Computed values

Q: What does r²SCAN+rVV10 give for monoclinic (P21/c) HfO2 with Sm on 6.25% of the cation sites and compensating vacancies on 1.56% of the O sites (stress-free, one quasi-random Hf30Sm2O63 cell) (remark: not checked against measurements)?
A: The shortest lattice parameter of the pseudocubic cell is 5.140 Å, the intermediate edge length of the pseudocubic cell is 5.194 Å and the pseudocubic long-axis length is 5.304 Å.

Task: estimate the LDA result for tetragonal (P42/nmc) HfO2 with Mg on 3.12% of the cation sites and compensating vacancies on 1.56% of the O sites (clamped to the polar phase's (001) plane at -1% biaxial strain, in its own lowest orientation, one quasi-random Hf31MgO63 cell) (remark: not checked against measurements; the tetragonal cell is distorted, and is tetragonal only on average).
Answer: shortest lattice parameter of the pseudocubic cell 4.925 Å, intermediate edge length of the pseudocubic cell 5.071 Å and pseudocubic long-axis length 5.122 Å

Q: What does r²SCAN give for ZrO2 in the monoclinic P21/c phase with cation-site fractions of 12.5% La and 6.25% Si and a compensating O-site vacancy fraction of 3.12% (σ = 0, single SQS configuration, Zr26La4Si2O62) (remark: not checked against measurements)?
A: The shortest lattice parameter of the pseudocubic cell is 5.241 Å, the intermediate edge length of the pseudocubic cell is 5.269 Å and the pseudocubic long-axis length is 5.378 Å.

Q: What does r²SCAN+rVV10 give for La-doped monoclinic HfO2 (P21/c) with 6.25% of cation sites doped, charge-compensating O vacancies on 1.56% of O sites and uncompensated O vacancies on a further 1.56% (σ = 0, single SQS configuration, Hf30La2O62) (remark: not checked against measurements)?
A: The shortest lattice parameter of the pseudocubic cell is 5.102 Å, the intermediate edge length of the pseudocubic cell is 5.215 Å and the pseudocubic long-axis length is 5.270 Å.

Task: estimate the r²SCAN+rVV10 result for centrosymmetric orthorhombic Hf0.5Zr0.5O2 (Pbcn) (in-plane cell vectors of the polar phase's (001) plane scaled by -1% biaxial strain, own orientation of lowest energy, one special quasi-random Hf16Zr16O64 cell) (remark: not checked against measurements).
Answer: shortest lattice parameter of the pseudocubic cell 4.989 Å, intermediate edge length of the pseudocubic cell 5.198 Å and pseudocubic long-axis length 5.661 Å

Task: estimate the LDA result for t-Hf0.5Zr0.5O2 (space group P42/nmc) with uncompensated vacancies on 6.25% of the O sublattice (σ = 0, single SQS configuration, Hf16Zr16O60) (remark: not checked against measurements).
Answer: shortest lattice parameter of the pseudocubic cell 5.004 Å, intermediate edge length of the pseudocubic cell 5.013 Å and pseudocubic long-axis length 5.087 Å

Task: estimate the HSE06 result for tetragonal (P42/nmc) HfO2 with Te on 6.25% of the cation sites (stress-free, one quasi-random Hf30Te2O64 cell) (remark: not checked against measurements; the tetragonal cell is distorted, and is tetragonal only on average).
Answer: shortest lattice parameter of the pseudocubic cell 5.090 Å, intermediate edge length of the pseudocubic cell 5.100 Å and pseudocubic long-axis length 5.215 Å

Q: What does PBEsol give for polar orthorhombic (Pca21) ZrO2 with Y on 6.25% of the cation sites and compensating vacancies on 1.56% of the O sites (clamped to the polar phase's (111) plane at +2% biaxial strain, in its own lowest orientation, one quasi-random Zr30Y2O63 cell) (remark: not checked against measurements)?
A: The shortest lattice parameter of the pseudocubic cell is 5.108 Å, the intermediate edge length of the pseudocubic cell is 5.131 Å and the pseudocubic long-axis length is 5.303 Å.

Q: What does r²SCAN+rVV10 give for antipolar orthorhombic ZrO2 (Pbca) with 6.25 cat.% Gd, 3.12 cat.% Si and charge-compensating oxygen vacancies (1.56% of O sites) (σ = 0, single SQS configuration, Zr29Gd2SiO63) (remark: not checked against measurements)?
A: The shortest lattice parameter of the pseudocubic cell is 5.060 Å, the intermediate edge length of the pseudocubic cell is 5.112 Å and the pseudocubic long-axis length is 5.260 Å.

Task: estimate the r²SCAN result for P42/nmc-phase Hf0.5Zr0.5O2 whose cation sites are 6.25% Ca and whose O sites are 3.12% vacant, the vacancies compensating the dopant (in-plane cell vectors of the polar phase's (001) plane scaled by +2% biaxial strain, own orientation of lowest energy, one special quasi-random Hf15Zr15Ca2O62 cell) (remark: not checked against measurements; the tetragonal cell is distorted, and is tetragonal only on average).
Answer: shortest lattice parameter of the pseudocubic cell 5.059 Å, intermediate edge length of the pseudocubic cell 5.158 Å and pseudocubic long-axis length 5.378 Å

Q: What does r²SCAN+rVV10 give for HfO2 in the monoclinic P21/c phase with cation-site fractions of 12.5% Al and 6.25% Ti and a compensating O-site vacancy fraction of 3.12% (σ = 0, single SQS configuration, Hf26Al4Ti2O62) (remark: not checked against measurements)?
A: The shortest lattice parameter of the pseudocubic cell is 5.055 Å, the intermediate edge length of the pseudocubic cell is 5.083 Å and the pseudocubic long-axis length is 5.251 Å.

Q: What does r²SCAN give for P42/nmc-phase Hf0.5Zr0.5O2 whose cation sites are 6.25% Gd and whose O sites are 1.56% vacant, the vacancies compensating the dopant (in-plane cell vectors of the polar phase's (111) plane scaled by -2% biaxial strain, own orientation of lowest energy, one special quasi-random Hf15Zr15Gd2O63 cell) (remark: not checked against measurements; the tetragonal cell is distorted, and is tetragonal only on average)?
A: The shortest lattice parameter of the pseudocubic cell is 5.108 Å, the intermediate edge length of the pseudocubic cell is 5.132 Å and the pseudocubic long-axis length is 5.240 Å.

Q: What does LDA give for P42/nmc-phase HfO2 whose cation sites are 3.12% Ca and whose O sites are 1.56% vacant, the vacancies compensating the dopant (in-plane cell vectors of the polar phase's (001) plane scaled by -2% biaxial strain, own orientation of lowest energy, one special quasi-random Hf31CaO63 cell) (remark: not checked against measurements)?
A: The shortest lattice parameter of the pseudocubic cell is 4.881 Å, the intermediate edge length of the pseudocubic cell is 5.052 Å and the pseudocubic long-axis length is 5.082 Å.

Q: What does LDA give for Pca2₁ Hf0.5Zr0.5O2 with 6.25% Ge on the cation sites (in-plane cell vectors of the polar phase's (111) plane scaled by -2% biaxial strain, own orientation of lowest energy, one special quasi-random Hf15Zr15Ge2O64 cell) (remark: not checked against measurements)?
A: The shortest lattice parameter of the pseudocubic cell is 4.937 Å, the intermediate edge length of the pseudocubic cell is 4.968 Å and the pseudocubic long-axis length is 5.174 Å.

Task: estimate the r²SCAN+rVV10 result for polar orthorhombic (Pca21) ZrO2 with Sc on 6.25% of the cation sites and compensating vacancies on 1.56% of the O sites (clamped to the polar phase's (111) plane at 0% biaxial strain, in its own lowest orientation, one quasi-random Zr30Sc2O63 cell) (remark: not checked against measurements).
Answer: shortest lattice parameter of the pseudocubic cell 5.065 Å, intermediate edge length of the pseudocubic cell 5.093 Å and pseudocubic long-axis length 5.258 Å

Q: What does LDA give for the antipolar Pbca phase of HfO2 with Y and Nb substituted on 12.5% and 12.5% of the cation sites, respectively (σ = 0, single SQS configuration, Hf24Y4Nb4O64) (remark: not checked against measurements)?
A: The shortest lattice parameter of the pseudocubic cell is 4.969 Å, the intermediate edge length of the pseudocubic cell is 5.024 Å and the pseudocubic long-axis length is 5.188 Å.

Task: estimate the PBEsol result for Sc-doped monoclinic HfO2 (P21/c) with 6.25% of cation sites doped, charge-compensating O vacancies on 1.56% of O sites and uncompensated O vacancies on a further 1.56% (σ = 0, single SQS configuration, Hf30Sc2O62) (remark: not checked against measurements).
Answer: shortest lattice parameter of the pseudocubic cell 5.099 Å, intermediate edge length of the pseudocubic cell 5.166 Å and pseudocubic long-axis length 5.265 Å

Task: estimate the LDA result for the antipolar Pbca phase of Hf0.5Zr0.5O2 with Al and Ta substituted on 12.5% and 12.5% of the cation sites, respectively (σ = 0, single SQS configuration, Hf12Zr12Al4Ta4O64) (remark: not checked against measurements).
Answer: shortest lattice parameter of the pseudocubic cell 4.902 Å, intermediate edge length of the pseudocubic cell 4.969 Å and pseudocubic long-axis length 5.133 Å

Q: What does r²SCAN give for HfO2 in the monoclinic P21/c phase, V substituting on 3.12% of cation sites and N on 1.56% of anion sites (σ = 0, single SQS configuration, Hf31VO63N) (remark: not checked against measurements)?
A: The shortest lattice parameter of the pseudocubic cell is 5.111 Å, the intermediate edge length of the pseudocubic cell is 5.169 Å and the pseudocubic long-axis length is 5.293 Å.

Q: What does r²SCAN give for antipolar orthorhombic (Pbca) HfO2 with Sn on 6.25% of cation sites and uncompensated O vacancies on 1.56% of O sites (σ = 0, single SQS configuration, Hf30Sn2O63) (remark: not checked against measurements)?
A: The shortest lattice parameter of the pseudocubic cell is 4.998 Å, the intermediate edge length of the pseudocubic cell is 5.075 Å and the pseudocubic long-axis length is 5.235 Å.

Q: What does r²SCAN+rVV10 give for Ce-doped orthorhombic Pbcn HfO2 with 3.12% of cation sites doped (σ = 0, single SQS configuration, Hf31CeO64)?
A: The shortest lattice parameter of the pseudocubic cell is 4.924 Å, the intermediate edge length of the pseudocubic cell is 5.211 Å and the pseudocubic long-axis length is 5.708 Å.

Task: estimate the r²SCAN result for P42/nmc-phase HfO2 whose cation sites are 6.25% Sc and whose O sites are 1.56% vacant, the vacancies compensating the dopant (σ = 0, single SQS configuration, Hf30Sc2O63) (remark: not checked against measurements; the tetragonal cell has distorted in this method).
Answer: shortest lattice parameter of the pseudocubic cell 5.064 Å, intermediate edge length of the pseudocubic cell 5.093 Å and pseudocubic long-axis length 5.182 Å

Q: What does r²SCAN give for centrosymmetric orthorhombic HfO2 (Pbcn) (on a (001) polar-phase template at -1% epitaxial strain, each phase in its own minimum-energy orientation) (remark: not checked against measurements)?
A: The shortest lattice parameter of the pseudocubic cell is 4.980 Å, the intermediate edge length of the pseudocubic cell is 5.194 Å and the pseudocubic long-axis length is 5.692 Å.

Task: estimate the r²SCAN+rVV10 result for the tetragonal polymorph of ZrO2 (P42/nmc) with cerium replacing 6.25% of the host cations (in-plane cell vectors of the polar phase's (111) plane scaled by -3% biaxial strain, own orientation of lowest energy, one special quasi-random Zr30Ce2O64 cell) (remark: not checked against measurements; the tetragonal cell is distorted, and is tetragonal only on average).
Answer: shortest lattice parameter of the pseudocubic cell 5.140 Å, intermediate edge length of the pseudocubic cell 5.156 Å and pseudocubic long-axis length 5.310 Å